Simulation summary

Ra₂HfO₄ in #139, carriers: holes by HSE06 without spin-orbit coupling, averaged at 300 K, over all directions → HSE06 mean hole effective mass without spin-orbit coupling 1.29 m_0